Calculated properties

Formula & Space group & Case & Theory & Remark & Work function [eV] \\
\hline
In2AsSb & Cm & (010) surface, 5.7 Å film & DFT (PBEsol) & - & 4.4 \\
B20 AlPt (001) surface & P213 & film thickness 9.7 Å & r2SCAN meta-GGA & - & 4.6 \\
FeAgAs (001) surface & P4/nmm & film thickness 6.1 Å & DFT (PBE) & doubtful & 3.5 \\
NiPdSi2 (010) surface & Pmc21 & film thickness 5.8 Å & DFT (PBE) & - & 4.3 \\